First-principles data

[r2SCAN] D022 VNi₃ (100) surface (#139), film thickness 5.2 Å (remark: doubtful: it includes the strain energy of another functional's geometry): surface energy = 2.99 J/m²
[LDA (VWN)] rhombohedral yttrium(III) oxide (Y₂O₃) (#167), (0001) face, film thickness 10.1 Å (remark: doubtful: it includes the strain energy of another functional's geometry): surface energy = 1.64 J/m² [measured: Y2O3 (cubic, Ia-3): mean surface energy 1.66 J/m² (surface enthalpy)]
[PBE] orthorhombic ZrVZn (#74): volume = 16.9 Å³ per atom
[PET-OMat-S (machine-learned potential)] trigonal Lu₃ScOs₈ (#156): bulk modulus = 220 GPa
[r2SCAN] FeCo3B2 (Fmm2), (110) surface, 5.5 Å film: net moment = 1.12 μB per atom
[PBE+D3(BJ)] orthorhombic ordered Ge₀.₅Si₀.₅O₂ (110) surface (#20), film thickness 10.2 Å: ionization potential = 8.32 eV
[HSE06] Ga₃TeSeS, 2D sheet (remark: doubtful: it includes the strain energy of another functional's geometry): energy of mixing from Ga3TeSe2 and Ga3TeS2 as such sheets = -0.022 meV/atom
[PBEsol] monoclinic Pd₃PtGe₂Si₂ (#6): mean distance from Pt to its 10 nearest neighbours = 2.690 Å, mean distance from Pd to its 10 nearest neighbours = 2.690 Å